First-principles data

diamond (carbon), hydrogen interstitial complexed with a silicon substitutional, spin magnetic moments of 1 and 0 μB in charge states 0 and -1, respectively, metastable in charge state 0 by DD-r²SCAN (remark: the pair isn't bound at some charges; such values missed their lab check) → vertical emission energy for radiative electron capture at charge state 0 1.74 eV, vertical photoionization energy for electron emission from charge state -1 2.55 eV, E_em for hole capture at q = -1 (vertical, if radiative) 3.04 eV, E_abs for hole photoemission to the valence band from q = 0 (vertical) 3.85 eV
4H-silicon carbide, carbon vacancy complexed with a substitutional fluorine impurity at the carbon site, both on k sites of C, spin moment 0 μB in charge state +3 and 1 μB in charge state +2, metastable in charge state +3 by DFT (r2SCAN) (remark: such energies were too low in their lab check) → vertical emission energy for radiative electron capture at charge state +3 1.56 eV, vertical photoionization energy for electron emission from charge state +2 2.59 eV, E_abs for hole photoemission to the valence band from q = +3 (vertical) 1.05 eV
anatase titanium dioxide (I41/amd), substitutional nickel impurity at the titanium site, N↑ − N↓ equivalent to 0 μB at q = 0 and 1 μB at q = -1 by HISS (remark: the same atoms are lower as another defect; such values missed their lab check) → vertical emission energy for radiative electron capture at charge state 0 2.08 eV, vertical photoionization energy for electron emission from charge state -1 4.21 eV
HfZrO4 (HZO) (Pc), oxygen vacancy complexed with a substitutional scandium impurity at the hafnium site, O site, CN = 2 Hf + 1 Zr, ⟨d⟩ = 2.11 Å, M = 1 μB (q = +2) and 0 μB (q = +1) by hybrid DFT (HSE06) (remark: such energies were too low in their lab check) → vertical emission energy for radiative electron capture at charge state +2 3.85 eV
monoclinic gallium(III) oxide, substitutional phosphorus impurity at the oxygen site, at the O site with 3 Ga neighbors (average distance 1.91 Å), spin moment 1 μB in the 0 charge state and 0 μB in the -1 charge state by DD-r²SCAN (remark: one charge is never the lowest (negative U); the host also self-traps holes; such values missed their lab check) → E_em for hole capture at q = -1 (vertical, if radiative) 2.39 eV, E_abs for hole photoemission to the valence band from q = 0 (vertical) 4.78 eV
beta-silicon nitride, substitutional carbon impurity at the silicon site complexed with a substitutional carbon impurity at the silicon site, spin magnetic moments of 1 and 0 μB in charge states -1 and -2, respectively, metastable in charge state -2 by DD-r²SCAN (remark: one charge is never the lowest (negative U); such values missed their lab check) → vertical emission energy for radiative electron capture at charge state -1 0.85 eV, vertical photoionization energy for electron emission from charge state -2 2.86 eV, E_em for hole capture at q = -2 (vertical, if radiative) 4.09 eV, E_abs for hole photoemission to the valence band from q = -1 (vertical) 6.10 eV
alpha-Al2O3 (R-3c), W on Al's site, net spin 1 μB at charge +2 and 2 μB at charge +1 by DD-r²SCAN (remark: a lower state was found; such values missed their lab check) → vertical emission energy for radiative electron capture at charge state +2 4.89 eV, vertical photoionization energy for electron emission from charge state +1 7.43 eV, E_em for hole capture at q = +1 (vertical, if radiative) 2.72 eV, E_abs for hole photoemission to the valence band from q = +2 (vertical) 5.26 eV
Si (silicon), indium substitutional complexed with a gallium substitutional, N↑ − N↓ equivalent to 0 μB at q = 0 and 1 μB at q = -1 by DFT (r2SCAN) (remark: such energies were too low in their lab check) → vertical emission energy for radiative electron capture at charge state 0 0.19 eV, vertical photoionization energy for electron emission from charge state -1 0.50 eV, E_em for hole capture at q = -1 (vertical, if radiative) 0.28 eV, E_abs for hole photoemission to the valence band from q = 0 (vertical) 0.58 eV
AlN (aluminum nitride), substitutional phosphorus impurity at the nitrogen site, N↑ − N↓ equivalent to 1 μB at q = +3 and 0 μB at q = +2 by DFT (r2SCAN) (remark: the same atoms are lower as another defect; one charge would lose its carrier to a band; such energies were too low in their lab check) → vertical emission energy for radiative electron capture at charge state +3 4.27 eV, E_abs for hole photoemission to the valence band from q = +3 (vertical) 0.63 eV
m-zirconium dioxide, substitutional nickel impurity at the zirconium site, N↑ − N↓ equivalent to 2 μB at q = 0 and 1 μB at q = -1 by hybrid DFT (HSE06) (remark: the same atoms are lower as another defect; such energies were too low in their lab check) → vertical emission energy for radiative electron capture at charge state 0 2.90 eV
GaN (gallium nitride), substitutional phosphorus impurity at the nitrogen site complexed with a substitutional calcium impurity at the gallium site, spin magnetic moments of 0 and 1 μB in charge states +3 and +2, respectively, metastable in charge state +2 by DD-r²SCAN (remark: it has rearranged away from the named sites; one charge is never the lowest (negative U); the same atoms are lower as another defect; a lower electronic state was found; such values missed their lab check) → vertical emission energy for radiative electron capture at charge state +3 0.62 eV, E_abs for hole photoemission to the valence band from q = +3 (vertical) 3.07 eV
monoclinic HfO2 (P21/c), vacancy of O next to interstitial H, on the O site with 3 Hf neighbours at a mean 2.08 Å, net spin 1 μB at charge 0 and 0 μB at charge -1, in a metastable form at charge -1 by DFT (r2SCAN) (remark: one charge is never the lowest (negative U); the host also self-traps holes; such energies were too low in their lab check) → E_em for hole capture at q = -1 (vertical, if radiative) 2.86 eV
zinc-blende SiGe (F-43m), Cu on Si's site, an ordered alloy, net spin 0 μB at charge -1 and 1 μB at charge -2 by DD-r²SCAN (remark: the spin is unsure; such values missed their lab check) → vertical emission energy for radiative electron capture at charge state -1 0.34 eV, vertical photoionization energy for electron emission from charge state -2 0.49 eV, E_em for hole capture at q = -2 (vertical, if radiative) 0.61 eV, E_abs for hole photoemission to the valence band from q = -1 (vertical) 0.76 eV
A-type lanthana, interstitial oxygen, N↑ − N↓ equivalent to 1 μB at q = -1 and 0 μB at q = -2 by DD-r²SCAN (remark: one charge is never the lowest (negative U); the host also self-traps holes; such values missed their lab check) → E_em for hole capture at q = -2 (vertical, if radiative) 0.90 eV, E_abs for hole photoemission to the valence band from q = -1 (vertical) 3.57 eV
InGaZnO4 (IGZO) (P2/m), fluorine interstitial complexed with a substitutional silicon impurity at the gallium site, cation-ordered structure, total magnetic moment 2 μB for q = +2 and 1 μB for q = +1 by hybrid DFT (HSE06) (remark: the same atoms are lower as another defect; the pair isn't bound at some charges; such energies were too low in their lab check) → vertical emission energy for radiative electron capture at charge state +2 1.55 eV, E_abs for hole photoemission to the valence band from q = +2 (vertical) 1.47 eV
wurtzite beryllium oxide (P63mc), oxygen vacancy, N↑ − N↓ equivalent to 0 μB at q = -2 and 1 μB at q = -3 by DD-r²SCAN (remark: a lower electronic state was found; one charge is never the lowest (negative U); such values missed their lab check) → vertical emission energy for radiative electron capture at charge state -2 0.14 eV, vertical photoionization energy for electron emission from charge state -3 3.98 eV, E_em for hole capture at q = -3 (vertical, if radiative) 7.73 eV, E_abs for hole photoemission to the valence band from q = -2 (vertical) 11.57 eV
C-type yttria, substitutional cobalt impurity at the yttrium site, at the Y site with 6 O neighbors (average distance 2.28 Å), spin moment 5 μB in the +3 charge state and 6 μB in the +2 charge state by DFT (r2SCAN) (remark: the same atoms are lower as another defect; may be a broken-symmetry spin state; the spin is unsure; one charge would lose its carrier to a band; such energies were too low in their lab check) → vertical emission energy for radiative electron capture at charge state +3 4.25 eV
MgO (Fm-3m), Rh on Mg's site, net spin 1 μB at charge 0 and 2 μB at charge -1 by DFT (r2SCAN) (remark: such energies were too low in their lab check) → vertical emission energy for radiative electron capture at charge state 0 0.46 eV, vertical photoionization energy for electron emission from charge state -1 3.43 eV, E_em for hole capture at q = -1 (vertical, if radiative) 2.26 eV, E_abs for hole photoemission to the valence band from q = 0 (vertical) 5.23 eV
cubic indium(III) oxide, substitutional bromine impurity at the oxygen site, N↑ − N↓ equivalent to 0 μB at q = +3 and 1 μB at q = +2 by DFT (r2SCAN) (remark: one charge would lose its carrier to a band; such energies were too low in their lab check) → vertical emission energy for radiative electron capture at charge state +3 0.42 eV
cubic boron nitride, boron-on-nitrogen antisite, N↑ − N↓ equivalent to 0 μB at q = +2 and 1 μB at q = +1 by DD-r²SCAN (remark: a lower electronic state was found; the spin is unsure; such values missed their lab check) → vertical emission energy for radiative electron capture at charge state +2 5.02 eV, E_abs for hole photoemission to the valence band from q = +2 (vertical) 1.66 eV
alpha-quartz SiO2 (P3221), C on Si's site next to Ge on Si's site, net spin 1 μB at charge +1 and 0 μB at charge 0 by DD-r²SCAN (remark: such values missed their lab check) → vertical emission energy for radiative electron capture at charge state +1 4.84 eV, vertical photoionization energy for electron emission from charge state 0 10.41 eV, E_em for hole capture at q = 0 (vertical, if radiative) 0.17 eV, E_abs for hole photoemission to the valence band from q = +1 (vertical) 5.74 eV
cubic scandia, substitutional nitrogen impurity at the oxygen site, N↑ − N↓ equivalent to 1 μB at q = 0 and 0 μB at q = -1 by DD-r²SCAN (remark: such values missed their lab check) → vertical emission energy for radiative electron capture at charge state 0 2.64 eV, vertical photoionization energy for electron emission from charge state -1 5.05 eV, E_em for hole capture at q = -1 (vertical, if radiative) 1.66 eV, E_abs for hole photoemission to the valence band from q = 0 (vertical) 4.08 eV